DFT results

## amorphous SiO2 surface at a coverage of 4.1 OH per nm², intact adsorbed acetic acid, surface concentration Γ = 0.69 nm⁻²
r²SCAN on r²SCAN+rVV10 geometries results
remark: one small patch, and a learned potential made the glass; the surface is metastable, as it has a lower form
change in the vacuum energy level from the adsorbate-free to the adsorbate-covered surface: 0.21 eV

## amorphous Al2O3 with 7.2 F atoms/nm², reacted HfCl4 (split into Cl3Hf (on F and O) and Cl (on Al)), surface concentration Γ = 0.90 nm⁻²
r²SCAN on r²SCAN+rVV10 geometries results
remark: one small patch, and a learned potential made the glass; the surface is metastable, as it has a lower form; other products may be lower
change in the vacuum energy level from the adsorbate-free to the adsorbate-covered surface: 0.05 eV

## amorphous HfO2 with 6.7 OH per nm², reacted HCHO (turned into CH3O2 (with OH from the slab, on Hf)), coverage 0.84 per nm²
r²SCAN on r²SCAN+rVV10 geometries results
remark: one small patch, and a learned potential made the glass; other products may be lower
change in the vacuum energy level from the adsorbate-free to the adsorbate-covered surface: 0.36 eV

## bare Si(100) p(2×2) surface with tilted dimers, intact adsorbed Mo(CO)6, surface concentration Γ = 0.85 nm⁻²
r²SCAN on r²SCAN+rVV10 geometries results
remark: at best metastable, as a reacted form is lower
change in the vacuum energy level from the adsorbate-free to the adsorbate-covered surface: -0.17 eV

## bare monoclinic ZrO2(-111), intact adsorbed EtOH, coverage 0.75 per nm²
r²SCAN on r²SCAN+rVV10 geometries results
change in the vacuum energy level from the adsorbate-free to the adsorbate-covered surface: -0.45 eV

## amorphous InGaZnO4 with 6.9 OH per nm², intact adsorbed ZnMe2, coverage 0.86 per nm²
r²SCAN on r²SCAN+rVV10 geometries results
remark: one small patch, and a learned potential made the glass; the surface is metastable, as it has a lower form
change in the vacuum energy level from the adsorbate-free to the adsorbate-covered surface: 0.04 eV

## amorphous Si3N4 with 4.3 NH2 and 4.3 NH per nm², intact adsorbed SiH2Cl2, coverage 0.86 per nm²
r²SCAN on r²SCAN+rVV10 geometries results
remark: one small patch, and a learned potential made the glass; the surface is metastable, as it has a lower form
change in the vacuum energy level from the adsorbate-free to the adsorbate-covered surface: 1.11 eV